Crystal; Space group; System; Theory; Remark; Result
Ru in place of one Nb atom 0.7 Å below the Si-terminated NbSi2(10-12) surface; -; -; rev-vdW-DF2; -; Ru–Nb nearest-neighbour distance 3.02 Å
Si; Fd-3m; Pd on Si's site at the 90° Shockley partial, Burgers vector 1/6⟨112⟩, line along ⟨110⟩, glide plane (111), core structure: glide set, with the double-period reconstruction, one defect per 15.4 Å of line; r²SCAN; -; "nearest-neighbour distance of Pd in the bulk, charge state 0 2.34 Å; Löwdin partial charge of Pd in the bulk for the 0 charge state 0.38 e; relaxation volume Ω_rel in the bulk for charge state 0 -2.1 Å3"
a rearranged form of bare monoclinic ZrO2(001), after adsorbing 8.4 HBr per nm²; -; 1.07 nm² cell; HSE06//r2SCAN+rVV10; a rebuilt layer, which a real surface needn't reach; "VBM of the upper half of the slab vs. vacuum -7.76 eV; LUMO energy of the top half of the slab with respect to the vacuum level -3.81 eV"
oxygen vacancy (V_O) in amorphous indium tantalum oxide with In:Ta = 5:1; -; sample of 11 electron-trapping sites, Fermi energy at the conduction band edge; r²SCAN; "a learned potential made the glass; not checked against measurements; single trapped electrons weren't searched, and may be lower in hybrids"; "fraction of sites where charge state +2 has the lowest formation energy 82 %; fraction of sites where charge state 0 has the lowest formation energy 18 %"
intermediate structure in the gas-phase conversion of RuH2(PF3)3 and SiH2Cl2 into RuH3(SiHCl2)(PF3)3 by oxidative addition; -; 2S+1 = 1, both reactant-side and product-side bonds present; PW6B95-D3(BJ)//ωB97X-D3(BJ); not checked against measurements; relative enthalpy ΔH at 298 K (isolated reactants taken as zero) -127.7 kJ/mol
bare Ta(110); -; ordered monolayer of the carboxylic acid C13H26O2 (R-COOH → RCOO* + ½ H2, R = dodecyl), 5.21 molecules per nm², 2 per cell; r2SCAN+rVV10 on rev-vdW-DF2 geometries; "this kind of calculation missed its lab check; such changes were mostly too negative; a carboxylate has bent over, and binds through its carbon too"; ΔWF upon coating -1.46 eV
interstitial Mo atom in densified a-SiO2; -; defect charge 0, energetically preferred site of each cell, arithmetic mean over cells; PBEsol on r2SCAN geometries; "not checked against measurements; the glass is a bond-switching model"; "E_sol vs. bulk Mo 5.43 eV; E_sol vs. isolated Mo atom -1.68 eV"
monoclinic HfO2(010) between W(110) electrodes with 5.6 more O per nm²; -; "Hf atom (bonded to 6 O at 2.05 to 2.18 Å and 1 H at 2.21 Å; bonded to the added H; 2.8 Å into the monoclinic HfO2(010) from the electrode's outer plane) at H on O's site (1.8 Å into the monoclinic HfO2(010) from the electrode's outer plane) in a stack"; r2SCAN ΔSCF; "atoms' shifts narrowly missed their lab check; one small model of the interface; includes a wider rearrangement of the stack; without the defect, a final state screened by an electron from the metal, up to 1 eV under the poorly screened one; a final state screened by an electron from the metal, up to 1 eV under the poorly screened one; the frozen core made Hf's shifts 21% too large in test molecules"; Hf 4f chemical shift relative to the same atom in the absence of the defect -0.62 eV